Computed values

CuCd2GaTe4 in I-42m; rSCAN (remark: doubtful: it includes the strain energy of another functional's geometry); formation energy -0.43 eV/atom
ilmenite-type CuVO3 in R-3; r²SCAN+rVV10; formation energy -1.97 eV/atom
Zr3Pd4Bi4 in I-42m; PBEsol; formation energy -0.55 eV/atom
ordered TaGe0.5Si1.5 in C2; SG4 (remark: doubtful: it includes the strain energy of another functional's geometry); formation energy -0.54 eV/atom
Ni2MnCu in C2/c; LDA (remark: not the ground state; doubtful: it includes the strain energy of another functional's geometry); formation energy 0.16 eV/atom
InNbO3 in R3m; PBEsol; formation energy -2.04 eV/atom
RbLiSe in P-6m2; HSE06 (remark: doubtful: it includes the strain energy of another functional's geometry); formation energy -1.25 eV/atom
NaLiS in F-43m; PET-OMAD-S (machine-learned potential); formation energy -1.14 eV/atom